[scalar-relativistic PBE0] Mg–Si pair (neutral atoms, isolated), lowest electronic state found, relative to the separate atoms (remark: not checked against measurements): interaction energy at a separation of 0.1 Å = 12413.1 eV, interaction energy at a separation of 0.125 Å = 8716.1 eV, interaction energy at a separation of 0.15 Å = 6433.6 eV, interaction energy at a separation of 0.2 Å = 3805.6 eV, interaction energy at a separation of 0.25 Å = 2398.5 eV, interaction energy at a separation of 0.3 Å = 1592.0 eV